Task: estimate the harmonic transition-state theory on r²SCAN+rVV10//rev-vdW-DF2 result for splitting of chemisorbed SiFI$_2$ into adsorbed SiFI and an iodine adatom on Si-terminated NbSi$_2$(10$\bar{1}$2) (remark: the same calculation in rev-vdW-DF2 missed its lab check on barriers; the saddle has no imaginary mode on a rigid slab; the barrier may be too low, as DFT didn't follow the whole path).
Answer: decadic logarithm of the forward rate coefficient in s⁻¹ at 200 °C 12.3, decadic logarithm of the forward rate coefficient in s⁻¹ at 300 °C 12.3, decadic logarithm of the forward rate coefficient in s⁻¹ at 400 °C 12.3 and log10(k$_{rev}$/s⁻¹) at 300 °C, per site at unit coverages 7.2